First-principles data

formula	system	theory	remark	segregation energy ΔE_seg from a bulk Ru substitutional site (negative if bound) [eV]
Mo impurity at the (11-24) symmetric tilt boundary with [1-100] tilt axis in hexagonal close-packed Ru	solute on the most highly compressed Ru site, 0.65 nm² of boundary per solute atom	DFT-r2SCAN	this method missed its lab check	-0.06